Computed values

NbRu3B (Pm-3m) was studied in DFT-PBE, where its volume equals 13.5 Å³ per atom.